DFT results

formula, case, functional, remark, binding energy to a neighbouring Ni vacancy (positive if they attract) [eV]
B on Ni's site in amorphous Ni55W45, mean over sites, RPBE on r²SCAN geometries, not checked against measurements; a learned potential made the glass; some hops differ from the host atom's; only 2 sites gave a value; sites were chosen for an easy hop of the host's atom, 0.12
Sn-for-Ni substitution in amorphous Ni55W45, averaged over sites, PBEsol on r²SCAN geometries, not checked against measurements; a learned potential made the glass; only 1 site gave a value; sites were chosen for an easy hop of the host's atom, -0.36